## CrB-type YGe (Cmcm)
DFT-PBEsol results
ΔE_f: -0.98 eV per atom

## Pd5Cd (C2/m)
PET-OMat-S (machine-learned potential) results
remark: without LO-TO splitting
highest-frequency Γ mode without LO–TO splitting: 199 cm^-1